the gas-phase dissociative electron attachment e⁻ + CoCp(C4H6) → Co(C4H6)⁻ + Cp (ligand: butadiene) was studied in B2GP-PLYP-D3(BJ)//ωB97X-D3(BJ) (remark: not checked against measurements; the double hybrid and the other functionals disagree; a ground state's spin is unsure), where its thermochemical threshold energy at 0 K equals 5.01 eV.

the gas-phase protolysis GeCl4 + (CH3)3CNH2 → GeCl3NHC(CH3)3 + HCl was studied in ωB97M-V//ωB97X-D3(BJ), where its reaction enthalpy at 298 K equals 28.0 kJ/mol, its Gibbs energy of reaction at 100 °C and 1 bar equals 33.7 kJ/mol, its Gibbs energy of reaction at 200 °C and 1 bar equals 35.8 kJ/mol, its Gibbs energy of reaction at 300 °C and 1 bar equals 37.8 kJ/mol and its Gibbs energy of reaction at 400 °C and 1 bar equals 39.8 kJ/mol.

The (Fe(Ga) + Hf(Ga)) complex in β-Ga2O3 (C2/m, no. 12) (charge +1, spin 5/2, on the Ga site with 6 O at a mean 2.00 Å and the Ga site with 6 O at a mean 2.00 Å, about C1 symmetry, nucleus: Ga with 4 O at 1.83 to 1.86 Å, 3.29 Å from the atom with the most spin) was studied in DD-PBE0 on HSE06 geometries (remark: the isotropic part lacks core polarization), where its isotropic ⁶⁹Ga hyperfine coupling a equals 5.21 MHz and its axial ⁶⁹Ga hyperfine coupling b (A∥ = a + 2b) equals 0.82 MHz.

Al3Ta (I4/mmm, no. 139) (D022 lattice held at a constant hydrostatic pressure of 4 GPa and strained in tension along [001], other stresses relaxed, stress and strain counted from the state at pressure) was studied in r2SCAN meta-GGA (remark: past the first instability in r2SCAN), where its transverse strain (along [100], at 17.5% tensile strain) equals -1.7 %, its transverse strain (along [100], at 20% tensile strain) equals -1.8 %, its transverse strain (along [100], at 22.5% tensile strain) equals -2.0 %, its transverse strain (along [100], at 25% tensile strain) equals -2.1 %, its transverse strain (along [100], at 27.5% tensile strain) equals -2.2 % and its transverse strain (along [100], at 30% tensile strain) equals -2.3 %.

Within PBEsol ΔSCF on r2SCAN+rVV10 geometries, a C atom (bonded to 3 H and Al) of intact adsorbed AlMeCl2 on Ru(0001) with a quarter monolayer of atomic oxygen adsorbed at hcp hollows in a (2×2) arrangement (surface coverage 0.99 nm⁻²) (remark: not checked against measurements; the hole is probably overscreened in this small cell) is found to have a core-level C 1s binding-energy shift (relative to C bonded to 3 H and Al in gaseous AlMeCl2, after adding the adsorbate-free surface's work function) of -1.39 eV.

A Ga atom (bonded to 4 O; 4.00 Å from the defect) at interstitial H (charge -1; as a hydroxyl; nearest metals Ga at 2.4 Å, Zn at 2.5 Å, Zn at 2.5 Å, Zn at 2.7 Å and Zn at 2.7 Å) in amorphous Ga-Zn oxide (Ga:Zn = 1:2) was studied in LAK on r2SCAN geometries (remark: such values missed their lab check; a learned potential made the glass; metals trap two of the electrons, and in HSE06 such forms are almost never as stable as charge +1; includes a lasting rearrangement of the glass), where its quadrupole coupling C_Q of ⁷¹Ga equals -20.7 MHz.

Within a collision-limit estimate on ωB97M-V//PBE0-D3(BJ), the gas-phase reaction [YMe3]2 → 2 YMe3 (remark: not checked against measurements) is found to have a log10 of an upper bound on the high-pressure rate constant in s⁻¹ (200 °C) of -4.1, a log10 of an upper bound on the high-pressure rate constant in s⁻¹ (300 °C) of 0.1 and a log10 of an upper bound on the high-pressure rate constant in s⁻¹ (400 °C) of 3.0.

Within PBEsol on r2SCAN geometries, Sb(Ta) in TaN (P-6m2, no. 187) (element-rich limits at μ_i = μ_i(pure element) or where a vacancy formation energy reaches zero, other compounds neglected) (remark: not checked against measurements) is found to have a solution energy (Ta-rich, Sb from bulk Sb) of 5.58 eV and a solution energy (N-rich, Sb from bulk Sb) of 2.91 eV.

Interstitial Ni in 2H-MoTe2 (P63/mmc) was studied in DD-RSH-CAM, where its distance from the Ni atom to its nearest neighbour, Te (charge +2) equals 2.74 Å and its distance from the Ni atom to its nearest neighbour, Te (charge +1) equals 2.51 Å.

Within r2SCAN+rVV10//rev-vdW-DF2, the reaction Si3H8* → SiH3SiHSiH3* + H* on Si-terminated CoSi2(111) precovered with 2.7 Me-amd per nm² (1.49 nm² cell, Me-amd: N,N'-dimethylacetamidinate) (remark: the same calculation in rev-vdW-DF2 missed its lab check on clean surfaces' barriers; the layer has a lower arrangement that the search missed; the surface itself rearranges; the layer rearranges into a higher form than its reference, and a lower one may exist) is found to have an activation barrier from the adsorbed reactant of 0.87 eV and an energy of the transition state relative to the gas-phase reactant of 0.35 eV.

the decomposition of adsorbed HCl to Cl and H adatoms on Si-terminated tetragonal-phase WSi2(112) already carrying 12.1 F adatoms per square nanometer (A = 1.24 nm²) was studied in rev-vdW-DF2 (remark: this method missed its lab check on clean surfaces' barriers; the surface itself rearranges; the layer rearranges into a higher form than its reference, and a lower one may exist; the layer has a lower arrangement that the search missed; the search may have missed a lower arrangement of the layer; may include a further rebuilding of the surface; the saddle is mainly another motion than the bond's breaking), where its reverse activation barrier from the separately adsorbed products equals 1.83 eV.

Within TASK, a near-interface oxygen vacancy in the a-Al2O3/ZnO(11-20) stack (3-coordinated site (all Al) in amorphous Al2O3, 1.7 Å away from interface 1) (remark: one site in one model; shallow levels aren't counted; a nearby site is lower; a lower state of another sort isn't counted; a lower structure may be missing) is found to have a stable charge across the gap of ZnO of 2 e.

Within ωB97M-V/SMD//B3LYP-D4 with 12 explicit outer waters, aqueous [CuI2(H2O)3] (square pyramidal, doublet) is found to have a total intrinsic atomic orbital charge on the outer waters of 0.27 e.

An N atom (in C4H13N2Si; bonded to 2 C and Si; one of 2 alike) of the adsorbed product of the step O-H* + SiH(NMe2)3 → O-SiH(NMe2)2* + HNMe2 on hydroxylated wurtzite ZnO(0001) surface with 5.6 OH per nm² in bridge sites (surface coverage 0.92 nm⁻²) was studied in PBEsol ΔSCF on r2SCAN+rVV10 geometries (remark: not checked against measurements; the slab has an unscreened polarization field; the product may have lower forms), where its core-level N 1s binding-energy shift (relative to N bonded to 2 C and Si in gaseous SiH(NMe2)3) equals -1.56 eV.

Within transition-state theory on RPBE//r2SCAN+rVV10, the reaction Ge-H* + WF6 → Ge-WF5* + HF (ligand exchange on a hydrogen-ended surface) on Ge(111) with each top-layer Ge atom bearing one H (surface supercell of 1.25 nm²) (remark: not checked against measurements) is found to have a log10 of the rate of crossing the barrier in s⁻¹ (from the gas at 1 Torr, per free site, 100 °C) of -28.6, a log10 of the rate of crossing the barrier in s⁻¹ (from the gas at 1 Torr, per free site, 200 °C) of -22.2, a log10 of the rate of crossing the barrier in s⁻¹ (from the gas at 1 Torr, per free site, 300 °C) of -18.0 and a log10 of the rate of crossing the barrier in s⁻¹ (from the gas at 1 Torr, per free site, 400 °C) of -15.0.

Hf(La) in hexagonal La2O3 (total magnetic moment 0 μB for q = +1 and 1 μB for q = 0, metastable configuration at q = +1) was studied in r2SCAN meta-GGA (remark: a lower state was found; one charge is never the lowest (negative U)), where its mass-weighted displacement ΔQ between the charge states (+1/0) equals 2.57 amu^½ Å and its largest displacement of an atom between the charge states (+1/0) equals 0.10 Å.

interstitial H near the interface of HfSiO4 on Si(001) (0.1 Å into the Si from interface 1, the upper (001) face of Si against HfSiO4, bonded to 1 O at charge +1, bonded to 1 Si at charge -1, Fermi level at the VBM of Si, against H2 molecules) was studied in HISS (remark: one site in one model; its rebonding leaves an atom further out short of a bond; not checked against measurements), where its formation energy (charge 0) equals 1.38 eV.

AlH3Cl on θ-CuAl2(101), Al/Cu termination was studied in rev-vdW-DF2 (remark: some starts fell apart, so it may be short-lived), where its shortest bond from adsorbate Al to surface Cu equals 2.49 Å, its shortest bond from adsorbate Al to surface Al equals 2.94 Å, its shortest bond from adsorbate Cl to surface Al equals 2.38 Å, its shortest bond from adsorbate H to surface Cu equals 1.61 Å, its shortest bond from adsorbate H to surface Al equals 1.81 Å and its Al-Cl bond length within the adsorbate equals 2.32 Å.

Within DFT (PBEsol), the band of the bend of OH bonded to Si (the higher in wavenumber of 2 such; one mode per cell) at the reacting site after the step O-H* + Hf(OiPr)4 → O-Hf(OiPr)3* + iPrOH on SiO2(101) (α-cristobalite, 4.9 single silanols/nm²) (simulation cell of 1.6 nm²) (remark: not checked against measurements; another conformer than in r2SCAN+rVV10; the product may have lower forms) is found to have an infrared intensity (per cell, field normal to the surface) of 2.3 km/mol.

Within harmonic transition-state theory on r2SCAN+rVV10//rev-vdW-DF2, the reaction ScHCp2* + H* → ScCp2* + H2* on Al/Sc-terminated Al3Sc(111) (remark: the same calculation in rev-vdW-DF2 missed its lab check on barriers; an adsorbate's ring lies on the surface, and has nearly left its metal; only an estimate, as no saddle converged) is found to have a log10 of the forward rate constant in s⁻¹ (200 °C, per site at unit coverages) of -1.1, a log10 of the forward rate constant in s⁻¹ (300 °C, per site at unit coverages) of 1.4 and a log10 of the forward rate constant in s⁻¹ (400 °C, per site at unit coverages) of 3.1.

Within r2SCAN on r2SCAN+rVV10 geometries, one triplet O2 molecule in non-crystalline Hf2Si2O5N2 (at one cell's bottleneck, in a ring of 2 Hf, 4 Si, 2 N and 4 O atoms, centred 1.84 Å from the nearest atom of the undisturbed glass, closest contact O to O 2.32 Å) (remark: not checked against measurements; a learned potential made the glass; the search can miss sites where the gas takes an electron or reacts; for the intact gas, which may also react with the glass; the gas is partly an ion, which semilocal DFT favours; some of the gas's spin passes to the glass) is found to have a barrier to diffusion (highest point of the easiest path through the glass, relative to the lowest site) of 2.39 eV.

Within HISS, a Si vacancy near the interface of SiO2 on Si(111) (1.9 Å into the Si from interface 1, at a site bonded to 4 Si, Fermi level at the VBM of Si, against Si) (remark: one site in one model; not checked against measurements) is found to have a formation energy (charge +2) of 3.32 eV and a formation energy (charge +1) of 3.30 eV.

Within r2SCAN meta-GGA, HfO2 (polar orthorhombic, No. 29) doped with Ba and Nb on 6.25% and 12.5% of the cation sites respectively (0 GPa, Hf26Nb4Ba2O64 quasirandom supercell, single configuration) (remark: not checked against measurements) is found to have a lattice constant a of 5.293 Å, a lattice constant b of 5.076 Å and a lattice constant c of 5.089 Å.

Within r2SCAN meta-GGA, an In atom (neighbours O at 2.08, 2.08, 2.10, 2.18 and 2.34 Å; nearest metal Zn at 3.13 Å; 4.15 Å from the defect) at an O vacancy holding one H (charge 0; as H on metal; the missing O was bonded to 2 In and 2 Zn; nearest metals Zn at 1.8 Å, In at 2.1 Å, Zn at 2.5 Å, In at 2.5 Å and Zn at 3.7 Å) in amorphous oxide with a metal composition of In:Ga:Zn = 3:1:1 (remark: a learned potential made the glass; it may ionize in a larger cell; this form is never the stable one in HSE06) is found to have a net s spin on the atom (in its PAW sphere) of 0.004 electrons, a net p spin on the atom (in its PAW sphere) of 0.001 electrons and a net d spin on the atom (in its PAW sphere) of 0.000 electrons.